Computed values

the reaction WOF4(g) + 2 HCHO(g) → W(s) + CO2(g) + CO(g) + 4 HF(g) by ωB97M(2) with measured sublimation enthalpies (remark: the same calculation in ωB97M-V missed its lab check) => heat of reaction at 298 K (ΔH) 1.42 eV
conversion of 5 gaseous Ti(CH3CH(CH3)O)4 and 12 gaseous SiHCl3 into solid Ti5Si3, 9 gaseous SiCl4, 20 gaseous CH3C(CH3)O and 16 gaseous H2 by ωB97M(2) with measured sublimation enthalpies and rev-vdW-DF2's formation energy of the solid (remark: the same calculation in ωB97M-V missed its lab check) => heat of reaction at 298 K (ΔH) 25.87 eV
reaction MoOCl4(g) + 3 SiH3CH3(g) → MoSi2(s) + SiCl4(g) + CO(g) + 6 H2(g) + 2 CH3(g) by ωB97M(2) with measured sublimation enthalpies and rev-vdW-DF2's formation energy of the solid (remark: the same calculation in ωB97M-V missed its lab check) => heat of reaction at 298 K (ΔH) 0.95 eV
solid molybdenum formation via MoCl5(g) + 5/2 CH3OH(g) → Mo(s) + 5/2 HCHO(g) + 5 HCl(g) by ωB97M-V with measured sublimation enthalpies (remark: this method missed its lab check) => heat of reaction at 298 K (ΔH) 1.39 eV